Computed values

Calculations on Mg9Ge5 (R-3) with DFT (r2SCAN) yield a distance to the next valence band of 0.20 eV.
Calculations on Rb2Sn2SbP (P3m1) with r2SCAN+rVV10 yield a distance to the next valence band of 0.00 eV.
Calculations on Na2SrBr4 (Imma) with r2SCAN+rVV10 yield a distance to the next valence band of 0.00 eV.
With r2SCAN+rVV10, we obtain for Rb2HgSe2 (Ibam) a distance to the next valence band of 0.00 eV.
With r2SCAN+rVV10, we obtain for K3I2Br (Immm) a distance to the next valence band of 0.03 eV.
Calculations on Na5InO4 (Pmmn) with DFT (r2SCAN) yield a distance to the next valence band of 0.00 eV.
Calculations on C7H5Cl2NO2 (P2_12_12_1) with r2SCAN+rVV10 yield a distance to the next valence band of 0.00 eV.
Calculations on BaAsS2 (C2) with r2SCAN+rVV10 yield a distance to the next valence band of 0.82 eV.
Calculations on Ba2Sr3CaMg2Si4O16 (Pm) with DFT (r2SCAN) yield a distance to the next valence band of 0.00 eV.
Calculations on RaGa2Br6 (R3) with r2SCAN+rVV10 yield a distance to the next valence band of 0.96 eV.
With DFT (r2SCAN), we obtain for Na6Cl5F (C2/m) a distance to the next valence band of 0.00 eV.
With r2SCAN+rVV10, we obtain for Tl2PdI2Br4 (C2/m) a distance to the next valence band of 0.04 eV.